Simulation summary

InAlTe3 (Cm, monoclinic), nanosheet, layer count 2; LDA; electron work function: 5.25 eV
GaAlAsP (Pm, monoclinic); MACE-MPA-0+D3(BJ) (machine-learned potential); formation energy per atom: -0.43 eV/atom
CoNi2Si6 (Immm, orthorhombic), (001) surface plane, film 11.4 angstroms in thickness; GGA-PBEsol; surface energy σ: 1.57 J/m2
ordered Zr0.5Ti0.5O2 (I-4m2, tetragonal); PET-MAD-S 1.6 (machine-learned potential); volume per atom: 12.9 Å³/atom
ordered PtS0.4Se1.6 (P-3m1, trigonal), neutral Se_i, 45-atom supercell, elemental reference states; r2SCAN+rVV10 (remark: doubtful: it includes the strain energy of another functional's geometry); E_form: 2.67 eV
InAlO3 (Cc, monoclinic), (010) surface plane, film 9.2 angstroms in thickness; SevenNet-0 (machine-learned potential); surface energy σ: 1.13 J/m2
WTe2 (tungsten ditelluride), Sb_Te in a sheet, 7.14% Sb-doped, at an in-plane biaxial strain of +1%; LDA; theoretical widest DOS gap near the Fermi level E_F: 0.999 eV; theoretical HOMO-LUMO gap: 0.000 eV
GeHfN2O (Cm, monoclinic); GGA-PBEsol; formation energy per atom: -1.39 eV/atom
ordered Ga0.5Al0.5P (P-4m2, tetragonal); r²SCAN; G_H: 54.37 GPa; Hill-averaged Young's modulus: 135.6 GPa; c11: 171.7 GPa; c12: 31.89 GPa; c13: 63.89 GPa; c33: 139.5 GPa
WMoS2Se2 (P-6m2, hexagonal), As_S, ε_biaxial = +1.5%, strain plane (0001) in the ordered-cell basis, As doping level 12.5%; PBE+D3(BJ); a-axis length: 3.262 Å; c-axis lattice parameter: 12.21 Å; mean dopant-site bond length (CN = 3): 2.542 Å; volumetric strain based on volume per atom: -1.116 %
ZrTaB4 (P6/mmm, hexagonal), Mo_Zr, 1 in every 4 substituted; MACE-MPA-0 (machine-learned potential); substitution energy: 2.59 eV
InGaSSe (R3m, rhombohedral), nanosheet, layer count 2; HSE; E_vac − E_VBM: 6.34 eV